## rubidium potassium silver antimonide RbK2Ag3Sb2 (R-3m), Cd on the Ag site, sublattice concentration 1/12
r2SCAN results
lattice constant a: 6.229 Å
lattice constant c: 22.91 Å
mean distance from the doped site to its 2 nearest neighbours: 2.752 Å
change in volume per atom: 0.199 %

## Ni-Cu-Al compound NiCuAl2 (R3m), (11-20) slab, 8.2-Å-thick slab
LDA results
remark: doubtful: it includes the strain energy of another functional's geometry
surface energy: 1.7 J/m2

## rubidium cobalt sulfide Rb2CoS2 (Ibam)
PBEsol+DMFT results
remark: not the ground state
largest lasting moment of a d shell in the paramagnet: 2.826 μB
largest instantaneous moment of a d shell: 2.863 μB

## Ru-Ir-Ni compound Ru4Ir4Ni (I4/mmm)
HSE12s results
calculated band gap: 0.0 eV